DFT results

With r2SCAN+rVV10, we obtain for a lithium-on-magnesium substitution (Li_Mg) (site 5 of 5) in CoMg15 [P-6m2] (substituted fraction x = 1/45) (remark: doubtful) a total magnetic moment per cell of 5.441 μ_B.

Calculations on a ruthenium-on-tungsten substitution (Ru_W) in 2H-tungsten(IV) sulfide [P6_3/mmc] (substituted fraction x = 1/8) with r2SCAN0 yield a total magnetic moment per cell of 2 μ_B and a largest local spin magnetic moment μ_spin of 0.901 μ_B.

Calculations on an iron-on-lithium substitution (Fe_Li) in ferroelectric lithium metaniobate [R3c] (substituted fraction x = 1/8) with r2SCAN yield a total magnetic moment per cell of 3 μ_B and a largest local spin magnetic moment μ_spin of 3.536 μ_B.

Calculations on Ti substituting for Sc (site 1 of 2) in Sc2S3 [Fddd] (1 in 16) with r2SCAN+rVV10 yield a total magnetic moment per cell of 1 μ_B and a largest local spin magnetic moment μ_spin of 0.710 μ_B.

Calculations on a neutral Xe interstitial in RaMnTeO6 [P312] (27-atom cell) with PBEsol yield a total magnetic moment per cell of 9 μ_B and a largest local spin magnetic moment μ_spin of 2.438 μ_B.

With optB86b-vdW, we obtain for a neutral aluminum-site vacancy (V_Al) (site 4 of 5) in Al5As6Ga2P [Cm] (calculated in a cell of 28 atoms) (remark: doubtful) a total magnetic moment per cell of 0.330 μ_B and a largest local spin magnetic moment μ_spin of 0.056 μ_B.

With LDA, we obtain for a chlorine-on-selenium substitution (Cl_Se) (site 2 of 2) in SSe2 [P2_1] (substituted fraction x = 1/24) a total magnetic moment per cell of 0.997 μ_B and a largest local spin magnetic moment μ_spin of 0.416 μ_B.

With TASK, we obtain for an iron-on-copper substitution (Fe_Cu) in delafossite copper aluminum dioxide [R-3m] (doped with 14.3% iron) a total magnetic moment per cell of 3 μ_B and a largest local spin magnetic moment μ_spin of 3.156 μ_B.

Calculations on a silicon-on-nitrogen substitution (Si_N) (site 3 of 7) in N7Sc4Y3 [Imm2] (substituted fraction x = 1/14) with r2SCAN+rVV10 (remark: doubtful) yield a total magnetic moment per cell of 0.280 μ_B and a largest local spin magnetic moment μ_spin of 0.066 μ_B.

Calculations on a titanium-on-vanadium substitution (Ti_V) in Al4O7V [Cmcm] (substituted fraction x = 1/4) with r2SCAN+D3(BJ) yield a total magnetic moment per cell of 11 μ_B and a largest local spin magnetic moment μ_spin of 2.411 μ_B.

Calculations on a sulfur-on-iodine substitution (S_I) (next to 2 In, 1 Na and 3 Rb) in I4InNaRb2 [P2/m] (substituted fraction x = 1/16) with r2SCAN yield a total magnetic moment per cell of 1 μ_B and a largest local spin magnetic moment μ_spin of 0.204 μ_B.

With r2SCAN, we obtain for a manganese-on-copper substitution (Mn_Cu) in CuHfInSe4 [Imma] (substituted fraction x = 1/4) (remark: doubtful: the moment doesn't fit the electron count, so bands are partly filled on this k-mesh) a total magnetic moment per cell of 5.321 μ_B and a largest local spin magnetic moment μ_spin of 4.356 μ_B.

Calculations on Sc substituting for Fe in rhombohedral BiFeO3 [R3c] (1 in 8) with TASK yield a total magnetic moment per cell of 5 μ_B and a largest local spin magnetic moment μ_spin of 4.158 μ_B.

Calculations on a molybdenum-on-tantalum substitution (Mo_Ta) in M'-yttrium orthotantalate [P2/c] (substituted fraction x = 1/4) with PBEsol yield a total magnetic moment per cell of 1 μ_B.

Calculations on a neutral arsenic-site vacancy (V_As) (site 3 of 3) in As3Ga7P2Sb2 [P1] (calculated in a cell of 28 atoms) with PBEsol (remark: doubtful) yield a total magnetic moment per cell of 0.330 μ_B and a largest local spin magnetic moment μ_spin of 0.060 μ_B.

With v2-sregTM, we obtain for Mn substituting for Co (site 1 of 2) in Co4NiSi10 [I4/mmm] (12.5% Mn) (remark: doubtful) a total magnetic moment per cell of 1.558 μ_B and a largest local spin magnetic moment μ_spin of 1.298 μ_B.

With BLYP, we obtain for a neutral bromine-site vacancy (V_Br) in Br6CdSbTl [P312] (calculated in a cell of 27 atoms) a total magnetic moment per cell of 1 μ_B and a largest local spin magnetic moment μ_spin of 0.718 μ_B.

With optPBE-vdW, we obtain for an indium-on-zinc substitution (In_Zn) in O4Sc2Zn [Fd-3m] (substituted fraction x = 1/4) (remark: doubtful) a total magnetic moment per cell of 0.170 μ_B and a largest local spin magnetic moment μ_spin of 0.052 μ_B.

Calculations on an iridium-on-ruthenium substitution (Ir_Ru) in O7RuY3 [C222_1] (substituted fraction x = 1/4) with PBEsol (remark: not the ground state; doubtful: the cells may be in different spin or electronic states, so their differences needn't come from the stated change) yield a total magnetic moment per cell of 7 μ_B.

With optB86b-vdW, we obtain for a neutral H vacancy in Ba8Sb4OH2 [I4/mmm] (30-atom cell) a total magnetic moment per cell of 1 μ_B and a largest local spin magnetic moment μ_spin of 0.031 μ_B.

With LDA, we obtain for a neutral tellurium-site vacancy (V_Te) (site 1 of 4) in Mo2Se2Te4Ti [P3m1] (calculated in a cell of 36 atoms) a total magnetic moment per cell of 0.000 μ_B and a largest local spin magnetic moment μ_spin of 0.000 μ_B.

With PBEsol, we obtain for neutral antisite aluminum on the arsenic sublattice (Al_As) (next to 3 Al and 1 Ga) in Al2As3Ga3P2 [Cm] (calculated in a cell of 30 atoms) (remark: doubtful: the moment doesn't fit the electron count, so bands are partly filled on this k-mesh) a total magnetic moment per cell of 0.740 μ_B and a largest local spin magnetic moment μ_spin of 0.099 μ_B.

Calculations on Ni substituting for Si (site 2 of 2) in alpha-SrSiO3 [C2/c] (1 in 6) with r2SCAN yield a total magnetic moment per cell of 4 μ_B and a largest local spin magnetic moment μ_spin of 2.033 μ_B.

Calculations on a neutral actinium-site vacancy (V_Ac) in AcO3Sc [R-3c] (calculated in a cell of 40 atoms) with PBEsol yield a total magnetic moment per cell of 2.926 μ_B and a largest local spin magnetic moment μ_spin of 0.165 μ_B.